DFT results

At the r2SCAN+U level, Li$_{3}$NiFe$_{3}$O$_{8}$ in R-3m, rhombohedral shows an energy separation to the next valence band of the same spin of 0.00 eV.

At the r2SCAN+rVV10 level, C$_{14}$H$_{9}$O$_{10}$S$_{2}$Yb in P-1, triclinic shows an energy separation to the next valence band of the same spin of 0.01 eV.

According to r2SCAN+rVV10, Y$_{4}$MnSe$_{7}$ in Cm, monoclinic has an energy separation to the next valence band of the same spin of 0.17 eV.

According to r2SCAN+rVV10, CsVSe2S in P-1 has an energy separation to the next valence band of the same spin of 0.43 eV.

According to DFT (r2SCAN), potassium strontium hexanitrocuprate(II) in Fmmm, orthorhombic has an energy separation to the next valence band of the same spin of 0.22 eV.

According to r2SCAN+U+rVV10, Mg$_{2}$VI$_{6}$ in P-31m, trigonal has an energy separation to the next valence band of the same spin of 0.01 eV.

According to DFT (r2SCAN), chromium mononitride in Cmcm, orthorhombic has an energy separation to the next valence band of the same spin of 0.00 eV.

According to r2SCAN+U+rVV10, FeSeBr$_{7}$ in Pc, monoclinic has an energy separation to the next valence band of the same spin of 0.00 eV.

According to r2SCAN+rVV10, BaReCl6 in R-3 has an energy separation to the next valence band of the same spin of 0.05 eV.

At the DFT (r2SCAN) level, K$_{2}$SrOsO$_{5}$ in Immm, orthorhombic shows an energy separation to the next valence band of the same spin of 0.00 eV.

At the r2SCAN+U level, LiFeF$_{5}$ in C2/c, monoclinic shows an energy separation to the next valence band of the same spin of 0.00 eV.

At the DFT (r2SCAN) level, Ba$_{2}$SmRuO$_{6}$ in Fm-3m, cubic shows an energy separation to the next valence band of the same spin of 0.26 eV.